compound & space group & system & functional & calculated band gap [eV] \\
\hline
In4GeS3 & I4/mmm & - & HSE06 & 0.00 \\
rhombohedral TaCr$_{3}$S$_{8}$ & R-3m & parallel spin alignment & HSE06 & 0.00 \\
orthorhombic YCu$_{2}$BiO$_{2}$Se$_{2}$ & Cmm2 & at a pressure of 5 GPa & HSE06 & 2.20 \\
tetragonal PbGe$_{4}$S$_{3}$Te$_{2}$ & I4mm & - & r²SCANh & 0.36 \\
triclinic C$_{10}$H$_{16}$N$_{2}$O$_{8}$Pd & P1 & at a pressure of 1 GPa & LDA & 2.43 \\
Si3Ge4 & C2/m & at 1 GPa & GFN1-xTB (tight binding) & 0.35 \\
cubic PtCu & P2$_{1}$3 & - & HSE06 & 0.00 \\
orthorhombic NbCr$_{2}$InB$_{4}$ & Pmmm & - & PBEsol & 0.00 \\
monoclinic Sb$_{2}$STe$_{2}$ & P2/m & +1% [010] uniaxial strain & HSE06+D3 & 0.45 \\
hexagonal TiSiC$_{2}$ & P6$_{3}$mc & -1.5% [11-20] uniaxial strain & LDA & 1.00 \\
monoclinic Cd$_{2}$Hg$_{3}$ZnS$_{6}$ & Cm & at a pressure of 8 GPa & EV93 & 1.16 \\
tetragonal In$_{2}$AlSe$_{4}$ & P-42c & - & MS-PBEl & 0.00 \\